AM05 gives ordered Ta₀.₆Nb₀.₄C [C2/m] (+2.4% biaxial strain in the (010) plane) a theoretical E_g of 0.00 eV.
PET-OMat-S (machine-learned potential) gives ScCo₄Si [P-6m2] (-1.2% biaxial strain in the (0001) plane) a strain-induced change in total energy of 2.972 meV atom⁻¹ and an average in-plane stress (tensile positive) of -3.184 GPa.
HSE03 predicts that GeBiSbTe₄ [R-3m] (+2% uniaxial strain along [1-100]) has a theoretical E_g of 0.54 eV. As measured, unstrained GeBiSbTe4 (trigonal, R-3m) has a band gap of 0.2 eV.
PBE+U predicts that KNaCoF₅ [C2/m] has a magnetization M of 0.00 μB/atom.